Computed values

compound; method; remark; n-type barrier height [eV]; p-type barrier height [eV]; measured
CdSe (10-10) with an Y3Si5 overlayer; r2SCAN with HSE06 band edges; "this method failed a lab check: a barrier's change between two contacts on one III–V crystal; this method failed a lab check: a barrier's change between two nitrides or other such compounds on Si or Ge"; -0.452; 1.87; -
Fe (110)/SrSnO3 (001) contact, coincidence cell 2; r2SCAN+rVV10 with HSE06 band edges; this method failed a lab check: a barrier's change between two metals on one substrate; -0.0833; 3.66; -
Im-3m Ta(110) on Fd-3m Ge(100), fit 3; r2SCAN+rVV10 with HSE06 band edges; this method failed a lab check: a barrier's change between two metals on one substrate; 0.579; 0.0923; Ta on Ge: Schottky barrier for electrons 0.552 eV (n-type, sputtered, no nitrogen)
AcH2 (111)/MgCl2 (0001) contact; r2SCAN+rVV10 with HSE06 band edges; this method failed a lab check: a barrier's change between two metals on one substrate; 0.00726; 6.99; -